Simulation summary

[r²SCAN + SOC] B20 PtAl (P213) (remark: not checked against measurements): Fermi surface area summed over both spins = 7.80 Å⁻², mean Fermi velocity = 5.45 ×10⁵ m/s, density of states at the Fermi level = 0.157 states/(eV atom)
[r²SCAN + SOC] D8m pentatungsten trisilicide (remark: not checked against measurements): Fermi surface area summed over both spins = 18.1 Å⁻², mean Fermi velocity = 3.82 ×10⁵ m/s, density of states at the Fermi level = 0.477 states/(eV atom)
[RPBE] B2 ScAg (Pm-3m) (remark: not checked against measurements): Fermi surface area summed over both spins = 28.5 Å⁻², mean Fermi velocity = 4.98 ×10⁵ m/s, density of states at the Fermi level = 0.787 states/(eV atom)
[DFT (PBEsol)] LaPt (Cmcm) (remark: not checked against measurements): Fermi surface area summed over both spins = 27.8 Å⁻², mean Fermi velocity = 6.45 ×10⁵ m/s, density of states at the Fermi level = 0.693 states/(eV atom)
[r²SCAN + SOC] LiPt (P6̄m2) (remark: not checked against measurements): Fermi surface area summed over both spins = 28.8 Å⁻², mean Fermi velocity = 9.04 ×10⁵ m/s, density of states at the Fermi level = 0.285 states/(eV atom)
[TASK] L12 trinickel silicide (remark: not checked against measurements): Fermi surface area summed over both spins = 12.0 Å⁻², mean Fermi velocity = 1.92 ×10⁵ m/s, density of states at the Fermi level = 0.525 states/(eV atom)
[TASK] LiRhGa2 (Fm-3m) (remark: not checked against measurements): Fermi surface area summed over both spins = 37.1 Å⁻², mean Fermi velocity = 10.4 ×10⁵ m/s, density of states at the Fermi level = 0.313 states/(eV atom)
[RPBE] calcium nickel nitride (CaNiN) (P4₂/mmc) (remark: not checked against measurements): Fermi surface area summed over both spins = 21.2 Å⁻², mean Fermi velocity = 4.29 ×10⁵ m/s, density of states at the Fermi level = 0.478 states/(eV atom)
[DFT (PBEsol)] Al₂IrLi (Fm3̄m) (remark: not checked against measurements): Fermi surface area summed over both spins = 36.3 Å⁻², mean Fermi velocity = 8.67 ×10⁵ m/s, density of states at the Fermi level = 0.387 states/(eV atom)
[r2SCAN meta-GGA] D022 Al₃Hf, Strukturbericht D0_22 (remark: not checked against measurements): Fermi surface area summed over both spins = 20.1 Å⁻², mean Fermi velocity = 7.80 ×10⁵ m/s, density of states at the Fermi level = 0.290 states/(eV atom)
[DFT (PBEsol)] ε-Cu₃Sn (Pmmn), a < b setting (remark: not checked against measurements): Fermi surface area summed over both spins = 31.8 Å⁻², mean Fermi velocity = 10.8 ×10⁵ m/s, density of states at the Fermi level = 0.259 states/(eV atom)
[DFT (PBEsol)] Heusler LuCu2In (Fm-3m) (remark: not checked against measurements): Fermi surface area summed over both spins = 23.1 Å⁻², mean Fermi velocity = 7.55 ×10⁵ m/s, density of states at the Fermi level = 0.357 states/(eV atom)